Computed values

Task: estimate the DFT-r2SCAN result for Hf4RuCo (P4/mmm).
Answer: net magnetic moment μ 0.2 μ_B/atom

Q: What does DFT (LDA) give for a (110) thin film of Hf-Pt-Pd compound Hf₂Pt₃Pd (~7 Å thick, outermost Pd replaced by Au)?
A: The calculated energy band gap is 0.0 eV.

Task: estimate the WC result for IrCo5Al6 (C2/m).
Answer: density of states N(E) averaged over approximately EF ± 0.4 eV 0.460 states/eV per atom

Task: estimate the DFT (LDA) result for the (110) surface of Ti-V-Al compound TiVAl₂ (No. 123) (9.6 Å thick layer).
Answer: workfunction 4.0 eV

Task: estimate the SevenNet-l3i5 (machine-learned potential) result for BaMoFeP₂ (barium molybdenum iron phosphide) (No. 119).
Answer: Hill shear modulus 26.98 GPa, polycrystalline Young's modulus (Hill) 71.64 GPa, second-order elastic constant C11 105.7 GPa, second-order elastic constant C12 64.00 GPa, second-order elastic constant C13 52.65 GPa and second-order elastic constant C33 83.19 GPa

Q: What does DFT (LDA) give for the ordered Mg₀.₂Zn₀.₈Se(100) surface (No. 82) (13.5 Å thick layer) (remark: doubtful: it includes the strain energy of another functional's geometry)?
A: The surface energy is 0.9 J/m2.

Q: What does HISS give for the (110) surface of In₂GaSb₃ (indium gallium antimonide) (No. 12) (8.6 Å thick layer) (remark: doubtful)?
A: The density of states N(E) averaged over approximately EF ± 0.2 eV is 0.232 states/eV per atom.

Q: What does DFT-HSE06 give for the SnPtS₂Te₂(110) surface (No. 44) (10.8 Å thick layer)?
A: The calculated energy band gap is 0.6 eV.

Q: What does PET-OMat-S (machine-learned potential) give for the (110) surface of Rh-Ni compound Rh₃Ni (No. 47) (4.3 Å thick layer)?
A: The surface energy is 2.0 J/m2.

Task: estimate the HISS result for HgP₂ (mercury phosphide) (No. 96) (remark: doubtful).
Answer: CBM effective mass 0.22 m_e

Task: estimate the r2SCAN+rVV10 result for N substituting for O (N_O) (site 2 of 4) in Cs₂Li₂TiO₄ (cesium lithium titanium oxide) (No. 2) (1/16 substitution).
Answer: total spin magnetic moment of the cell 1 Bohr magnetons and max. atomic spin moment ms 0.673 Bohr magnetons

Q: What does MGGAC give for Tl substituting for In (Tl_In) (4-fold site) in MgSnIn₄S₈ (magnesium tin indium sulfide) (No. 160) (1/8 substitution)?
A: The density of states N(E) averaged over approximately EF ± 0.4 eV is 0.072 states/eV per atom.

Task: estimate the DFT-r2SCAN result for a neutral vacancy on the Pd sublattice (V_Pd) in Y-Pt-Pd-In compound Y₃PtPd₂In₃ (No. 157) (cell size N_atoms = 27).
Answer: average displacement of first-nearest-neighbor atoms away from the defect site 0.016 angstrom and max. displacement of host atoms 0.043 angstrom

Task: estimate the DFT-HSE06 result for double perovskite MgNd₂TiO₆.
Answer: calculated energy band gap 4.8 eV

Q: What does rVV10 give for Al substituting for Sn (Al_Sn) (site 1 of 4) in Sn₄S₃SeTe₄ (No. 156) (1/12 substitution)?
A: The density of states N(E) averaged over approximately EF ± 0.4 eV is 0.503 states/eV per atom.

Task: estimate the HSE06+D3(BJ) result for a neutral vacancy on the S sublattice (V_S) (site 2 of 2) in Hf₃S₄Te₂ (No. 164) (36-atom cell, μi = μi(pure element)) (remark: doubtful: it includes the strain energy of another functional's geometry).
Answer: energy of formation 5.1 eV

Q: What does r2SCAN+rVV10 give for the (010) surface of TiIrGe (titanium iridium germanide) (No. 62) (5.9 Å thick layer)?
A: The workfunction is 4.5 eV.

Task: estimate the DFT-HSE06 result for F substituting for O (F_O) (next to 2 Al and 1 Pt) in PtAlO₄ (platinum aluminum oxide) (No. 109) (1/16 substitution).
Answer: density of states N(E) averaged over approximately EF ± 0.4 eV 0.338 states/eV per atom

Q: What does HISS+SOC give for the (010) surface of W2Ga2Al7 (C2/m) (8.1 Å film)?
A: The calculated energy band gap is 0.0 eV.

Task: estimate the DFT (LDA) result for the MnSbSe₂Br(010) surface (No. 62) (7.9 Å thick layer) (remark: not the ground state).
Answer: net magnetic moment μ 1.0 μ_B/atom

Q: What does DFT-HSE06 give for the cristobalite-type germanium dioxide(001) surface (No. 92) (7.2 Å thick layer)?
A: The valence band maximum below the vacuum level is 9.2 eV.

Q: What does DFT-r2SCAN give for the (101̄0) surface of Ca-Au-Ag-Al compound CaAu₂AgAl₂ (No. 164) (7.7 Å thick layer)?
A: The workfunction is 4.2 eV.

Q: What does DFT-r2SCAN give for Se substituting for Cu (Se_Cu) in wurtzite-stannite Cu₂CdSiS₄ (1/8 substitution) (remark: doubtful: a label or description may not fit the structure that was computed)?
A: The mean distance between the dopant and its 4 nearest neighbours is 2.725 angstrom.

Q: What does r2SCAN+D3(BJ) give for Ti₂Mo₃S₁₀ (titanium molybdenum sulfide) (No. 8)?
A: The mean layer spacing is 5.965 angstrom.